Computed values

When a surface Ti atom (bonded to 5 N, and to N of the adsorbate; 1.1 Å below the adsorbate-free surface's top heavy atom; one of 2 alike) beside adsorbed atomic N on TiN(111) with a complete NH monolayer at the would-be N positions (surface concentration Γ = 1.08 nm⁻²) is calculated with PBEsol ΔSCF on r2SCAN+rVV10 geometries (remark: its lab check passed, but had no case like this; an idealized termination; its calibration, in a metal, may not carry over; a bond of the surface opens), the Ti 2p3/2 core-level binding energy relative to EF (calibrated against one experimental peak) is 454.68 eV.
When a surface Ti atom (bonded to 5 O, and to O of the adsorbate; 1.5 Å below the adsorbate-free surface's top heavy atom) beside the adsorbed product of the step O-TiBr3* + H2O → O-TiBr2(OH)* + HBr (earlier: TiBr4 binds at O-H and loses Br as HBr) on hydroxylated anatase TiO2(001), with 4.7 terminal OH per nm² (coverage 0.78 per nm²) is calculated with HSE06 ΔSCF on r2SCAN+rVV10 geometries (remark: its lab check passed, but had no case like this; the real surface's full reconstruction is left out; its calibration, in a metal, may not carry over; the product may have lower forms; less sure, as electrons probably drifted into a level that the hole pulls down; less sure for a transition metal in a compound), the Ti 2p3/2 core-level binding energy (CLBE, from the surface's pre-adsorption vacuum level, aligned to one measured peak) is 463.91 eV.